| Crystal | Symmetry | System | Theory | Remark | Result |
|---|---|---|---|---|---|
| V8Sn | I4/mmm | - | LDA | - | density of states N(E) averaged over approximately E_F ± 0.2 eV 1.222 states/eV per atom |
| Ca2RhAl (11-20) | R3m | 8.4 Å thin film | MVS | doubtful | density of states N(E) averaged over approximately E_F ± 0.2 eV 0.614 states/eV per atom |
| Ni2Sn3 (0001) | P6_3/mmc | 6.2 Å thin film | HSE06 | - | density of states N(E) averaged over approximately E_F ± 0.2 eV 0.399 states/eV per atom |
| Ti5GeSb2 (101) | I4/mcm | 4.6 Å thin film | LDA | - | density of states N(E) averaged over approximately E_F ± 0.2 eV 1.356 states/eV per atom |
| BaPdSi | P213 | (001) surface, 10.0 Å film | r2SCAN | - | density of states N(E) averaged over approximately E_F ± 0.2 eV 0.585 states/eV per atom |
| Sn2MnTe4 | C2/m | (100) surface, 13.5 Å film | PBEsol | - | density of states N(E) averaged over approximately E_F ± 0.2 eV 0.420 states/eV per atom; electron spin polarization in an energy window around E_F 28.73 %; maximum site-projected spin moment 3.690 μB |
| BaPdInSn2 | - | (100)-oriented film, around 10 Å in thickness, indices relative to the ordered structure's axes, outermost In exchanged for Al | HSE06 | - | density of states N(E) averaged over approximately E_F ± 0.2 eV 0.444 states/eV per atom |
| Li2MgIn | Fm-3m | (110) surface, 14.1 Å film | r2SCAN | - | density of states N(E) averaged over approximately E_F ± 0.2 eV 0.381 states/eV per atom |